First-principles data

Formula, Symmetry, Method, Atomic volume [Å^3/atom]
FeGa4Al, I4/mcm, vdW-DF2, 18